Simulation summary

V_O–2H complex near the Al$_2$O$_3$/Ga-terminated GaAs(001) interface, 0.1 Å into the amorphous Al2O3 from interface 1, the upper cation-terminated (001) face of GaAs against Al2O3; DFT-r2SCAN (remark: one site in one model; includes a wider rearrangement of the stack; a lower structure may be missing; not checked against measurements); binding energy (positive if bound) relative to 2 separate atoms of interstitial H 5.5 Å into the amorphous Al2O3 (Fermi level at mid-gap of GaAs) 0.38 eV; binding energy (positive if bound) relative to 2 separate atoms of interstitial H 5.5 Å into the amorphous Al2O3 (Fermi level at the CBM of GaAs) 1.61 eV